DFT results

Al$_4$NiRhRuCu in Pm, #6, 2 + 2 superlattice
functional: DFT-r2SCAN
E$_{form}$: -0.74 eV atom⁻¹

thallium(I) oxide, 2D sheet, two layers, parallel, Tl over O
functional: PBE+D3(BJ)
calculated energy gap: 0.88 eV

Zr$_2$S$_3$Te in C2, #5
functional: DFT-r2SCAN
E$_{form}$: -1.28 eV atom⁻¹

Ni$_6$MoNb in Pmm2, #25, 1 + 1 superlattice
functional: DFT-PBEsol
mean density of states in a window of roughly ±0.4 eV centred on E$_F$: 0.772 states/eV per atom

Ag2GaAlS4 in I-4
functional: DFT-PBEsol
electron effective mass: 0.18 m0

Ga$_6$P$_5$As in Cm, #8
functional: r²SCAN0
calculated energy gap: 3.07 eV

NbTaLiNaO$_6$ in R3, #146, 2 + 2 superlattice
functional: SevenNet-0 (machine-learned potential)
volume: 11.8 Å3/atom

HfSTe, 2D sheet
functional: DFT-PBEsol
calculated energy gap: 0.00 eV

HfFeNi in Imma, 1 + 1 superlattice
functional: MACE-MPA-0 (machine-learned potential)
θ$_D$ from the mean sound velocity: 339.4 K

NbWRe2P4 in Pmm2, 1 + 1 superlattice
functional: revPBE
mean density of states in a window of roughly ±0.4 eV centred on E$_F$: 0.487 states/eV per atom

Al$_2$InPAs$_2$ in Imm2, #44
functional: PBE+D3
remark: doubtful: it includes the strain energy of another functional's geometry
E$_{form}$: -0.44 eV atom⁻¹

GaSrSi in Pmna, #53, 2 + 2 superlattice
functional: DFT-r2SCAN
D$_{calc}$: 4.312 g cm⁻³
nearest-neighbor distance averaged over all atoms: 2.688 angstrom
unit-cell parameter a: 4.467 angstrom
lattice constant b: 8.775 angstrom
lattice parameter c: 14.57 angstrom
average distance from Si to its 3 nearest neighbors: 2.487 angstrom